Simulation summary

Within r2SCAN+rVV10, AlNaK2P2 (Ibam) is found to have a m_e*[001] of 0.41 mₑ, an electron effective mass along a of 0.56 mₑ and an electron mass parallel to the b-axis of 0.58 mₑ.
Np2Ir3Zn (R-3m) was studied in DFT (r2SCAN), where its Ir–Zn nearest-neighbor distance equals 2.58 Å and its Np–Ir nearest-neighbor distance equals 2.98 Å.
GaHCl2 (C2/c) was studied in r2SCAN+rVV10, where its hydrostatic pressure coefficient of the energy gap equals -219 meV/GPa, its theoretical hydrostatic deformation potential of the gap (dE_g/dlnV) equals 1.95 eV, its theoretical dE_g^dir/d ln V equals 1.64 eV and its inverse volume compressibility equals 8.9 GPa.
NbTi3O8 (Cmc2_1) was studied in hybrid DFT (HSE06), where its magnitude of the largest Ti magnetic moment within atomic spheres equals 0.29 μB.